DFT results

Within r2SCAN+rVV10 with HSE06 band edges, a missing Hg atom (V_Hg) in HgCd2Te3 (space group Cmc21) is found to have an acceptor ionization energy (0/−) of 0.21 eV, an acceptor level (0/−) below Ec of 0.85 eV, a double acceptor level (−/2−) above Ev of 0.23 eV and a double acceptor level (−/2−) below Ec of 0.84 eV. Within r²SCAN, La11V4O26 (space group P-1) is found to have a total magnetic moment per atom of 0.0 μB/atom. Within r2SCAN with HSE06 band edges, a missing O atom (V_O) in Ba2YHO3 (space group P4/nmm) (2c lattice site at (0.25, 0.25, 0.92) in reduced coordinates) is found to have a spectral width of the emission at room temperature (h⁺ capture, initial q = +1) of 0.64 eV. Within HSE06, a missing Mg atom (V_Mg) in ordered Mg0.25Zn0.75Se (space group I-42m) (remark: further charges may be stable) is found to have a transition level (2+/0) above Ev of 0.58 eV, a transition level (2+/0) below Ec of 2.10 eV, an acceptor ionization energy (0/−) of 0.94 eV, an acceptor level (0/−) below Ec of 1.74 eV, a double acceptor level (−/2−) above Ev of 1.00 eV and a double acceptor level (−/2−) below Ec of 1.68 eV. The (112) facet of ScVO4 (space group Cmcm) (O-terminated, with O, O and VO beneath, from the bulk band edges) was studied in r²SCAN, where its ionization potential equals 8.2 eV. The (001) surface of Pb9O4Br10 (space group P4/n) (ending in half a plane of Br over 5 Br, from the bulk band edges) was studied in HSE06, where its ionization potential equals 7.2 eV. The (110) facet of CrRh3 (space group Pm-3m) (terminated by half a layer of Rh, with CrRh beneath) was studied in r²SCAN, where its work function φ equals 4.5 eV. BiSbAs (space group C2/m) was studied in r2SCAN+rVV10, where its average volume per atom equals 30 Å³ per atom. A neutral B vacancy in BaB2Se6 (space group Cmce) (B-rich) was studied in r²SCAN, where its unrelaxed defect formation energy equals 2.95 eV and its total magnetic moment change ΔM equals 1 μB. A C interstitial (C_i) in 8H-SiC (space group P63mc) (Δμ at the growth limit of lowest defect ΔHf) was studied in r2SCAN with HSE06 band edges, where its energy of formation for net charge +2 with the electron chemical potential at the VBM equals 3.64 eV, its energy of formation for net charge +1 with the electron chemical potential at the VBM equals 4.71 eV, its energy of formation for net charge -1 with the electron chemical potential at the VBM equals 9.09 eV and its energy of formation for net charge -2 with the electron chemical potential at the VBM equals 12.17 eV. Within r²SCAN, the (101) surface of La3Cu2Sn2 (space group Immm) (ending in half a plane of La over La and Sn) is found to have a direction-averaged surface stress (tensile positive) of 0.6 N/m. N substituting for O (N_O) in SrSn(PO4)2 (space group C2/c) (crystallographic site 8f, atomic coordinates (0.16, 0.46, 0.4)) was studied in r2SCAN with HSE06 band edges, where its 0–0 transition energy for electron capture starting from charge state 0 equals 3.09 eV, its dFC (electron capture, initial charge state 0) equals 1.39 eV, its average phonon energy for electron capture in charge state 0 equals 78 meV, its S (Huang–Rhys, lower bound) for e⁻ capture at q = 0 equals 17.9, its classical energy barrier to non-radiative electron capture by the defect in charge state 0 equals 0.52 eV and its vertical emission energy for radiative electron capture by the 0 state equals 1.70 eV. Within r2SCAN with HSE06 band edges, Si substituting for B (Si_B) in Tb3WO6(BO3) (space group P63) is found to have an unpaired-spin count for q = +1 of 0.00, an unpaired-spin count for q = 0 of 1 and an unpaired-spin count for q = -1 of 0.00. The (001) facet of CH3NH3AsO2·H2O (space group P21) (H-terminated, with 2 H (out of 3 H) and C beneath, from the bulk band edges) was studied in r2SCAN+rVV10, where its electron affinity (EA) equals 0.3 eV. The (133) facet of Ca4ZrN4 (space group P-1) (Ca4ZrN4-terminated, with Ca4ZrN4 beneath) was studied in r²SCAN, where its surface energy σ equals 1.5 J/m^2. A neutral missing Si atom (V_Si) in ordered TiGe0.5Si0.5 (space group P21/m) (under silicon-rich conditions) was studied in r²SCAN, where its defect formation enthalpy ΔHf equals 2.9 eV.